- low-density non-crystalline InGaZnO4 (mass density 4.75 g/cm³), Ga atom (bonded to 4 O; 3.27 Å from the defect) at interstitial H (charge -1; as H on metal; nearest metals Zn at 1.7 Å, In at 1.8 Å, Zn at 2.9 Å, In at 3.2 Å and Ga at 3.3 Å): r2SCAN (remark: such values missed their lab check; a learned potential made the glass; usually not the lowest form at this charge; the sign means little, as η is near 1) quadrupole coupling C_Q of ⁷¹Ga -16.3 MHz, field-gradient asymmetry η 0.99